Calculations on Ni2AlSi [#225] with DFT-r2SCAN yield a density of states within about 0.2 eV of the Fermi level of 0.276 states/eV per atom and a mean Fermi velocity of 8.412 10⁵ m/s.
Calculations on AsSI (arsenic sulfoiodide) [#12] (lattice fixed to that of SbSI) with rVV10 yield a lowest optical phonon at the zone centre (negative if imaginary) of -88.46 cm⁻¹.
Calculations on MgIn2SnAs4 [#121] (at 2 GPa) with DFT-PBEsol (remark: without LO-TO splitting) yield a highest zone-center phonon frequency of 304 cm-1.
Calculations on Ag2InSn3 [#42] with DFT-HSE06 (remark: doubtful: differences from other cells or methods may come from unequal k-meshes, smearings or other settings) yield a highest zone-centre vibration of the computed cell of 161.1 cm⁻¹.
With r2SCAN+D3(BJ), we obtain for monoclinic CaGe2O5 (uniaxially strained by -3% along [010]) an energy relative to the unstrained cell of 8.598 meV/atom and a uniaxial stress, positive in tension of -8.082 GPa.
With DFT-r2SCAN, we obtain for Y2TeSeF2 [C2/m] a mean electronic relative permittivity of 5.765 and a long-wavelength refractive index (mean over directions) of 2.401.
Calculations on Sn2SiC [#156] with DFT-HSE06 yield a density of states within about 0.2 eV of the Fermi level of 0.083 states/eV per atom.
With DFT (LDA), we obtain for Ca3GeF2 [Cmcm] a calculated smallest direct gap of 1.010 eV.